Formula, Case, Theory, Remark, Isotropic ²⁷Al HFCC [MHz], b(²⁷Al) = (A∥ − A_iso)/2 [MHz]
aluminum nitride (AlN), "Ti-on-Al substitution paired with a Hf-on-Al substitution, charge +1, spin 1/2, about Cs symmetry, nucleus: Al with 4 N at 1.86 to 1.89 Å, 3.24 Å from the atom with the most spin, mean of 2 alike", HSE, the isotropic part lacks core polarization, 4.33, 0.72